Ba4Zr2SnPbO12 (I4/mmm); revPBE; energy relative to the composition-weighted average of Ba2ZrPbO6 and Ba2ZrSnO6 in their P4/mmm forms: -1.102 meV per atom